Q: What does DFT (r2SCAN) give for RuCuO3 [Im-3]?
A: The magnetization M is 0.30 μ_B/atom.

Task: estimate the r2SCAN+U result for Ca2LaMoO6 [P21/c].
Answer: magnetization M 0.10 μ_B/atom

Task: estimate the DFT (r2SCAN) result for In3AgLa2 [Cm].
Answer: magnetization M 0.07 μ_B/atom

Q: What does r2SCAN+U give for NpCaSr2O6 [P21/c]?
A: The magnetization M is 0.10 μ_B/atom.

Q: What does DFT (r2SCAN) give for MnBiS2Cl [Pnma]?
A: The magnetization M is 0.00 μ_B/atom.

Task: estimate the r2SCAN+U+rVV10 result for MnCs3I5 [I4/mcm].
Answer: magnetization M 0.56 μ_B/atom

Q: What does DFT (r2SCAN) give for Ga7CoLa2 [P-4m2]?
A: The magnetization M is 0.00 μ_B/atom.

Q: What does r2SCAN+rVV10 give for PaAuTlTe3 [P21/m]?
A: The magnetization M is 0.00 μ_B/atom.

Task: estimate the DFT (r2SCAN) result for CuNi4Sc [F-43m].
Answer: magnetization M 0.15 μ_B/atom

Q: What does r2SCAN+U give for Fe4Li2O3F8 [P-1]?
A: The magnetization M is 0.00 μ_B/atom.

Task: estimate the DFT (r2SCAN) result for Y2Fe3Si [P63/mmc].
Answer: magnetization M 0.00 μ_B/atom

Task: estimate the DFT (r2SCAN) result for MnCu2Rb2S4 [P42/mcm].
Answer: magnetization M 0.33 μ_B/atom

Q: What does DFT (r2SCAN) give for CuPt15Fe4 [P4/mmm]?
A: The magnetization M is 0.00 μ_B/atom.

Task: estimate the DFT (r2SCAN) result for Al3Pt12W [P4/mmm].
Answer: magnetization M 0.00 μ_B/atom

Q: What does DFT (r2SCAN) give for AlCo2Sc [Pmma]?
A: The magnetization M is 0.71 μ_B/atom.

Q: What does DFT (r2SCAN) give for RuNiBaAs2 [I-4m2]?
A: The magnetization M is 0.09 μ_B/atom.

Task: estimate the DFT (r2SCAN) result for Ti2Zr2Sc [P4/mbm].
Answer: magnetization M 0.00 μ_B/atom

Task: estimate the r2SCAN+U result for Ba2PuTcO6 [Fm-3m].
Answer: magnetization M 0.00 μ_B/atom

Q: What does DFT (r2SCAN) give for Pt2Pd3Mn3 [Cmmm]?
A: The magnetization M is 0.53 μ_B/atom.

Q: What does r2SCAN+U give for Ba4Mn3PuO12 [C2/m]?
A: The magnetization M is 0.00 μ_B/atom.

Q: What does r2SCAN+U give for ZnVSiO5 [P-1]?
A: The magnetization M is 0.12 μ_B/atom.

Task: estimate the DFT (r2SCAN) result for Mn2AcH6 [P6/mmm].
Answer: magnetization M 0.00 μ_B/atom

Task: estimate the DFT (r2SCAN) result for Ag2NaF4 [I41/amd].
Answer: magnetization M 0.14 μ_B/atom

Q: What does DFT (r2SCAN) give for In3Pt12Mn [P4/mmm]?
A: The magnetization M is 0.28 μ_B/atom.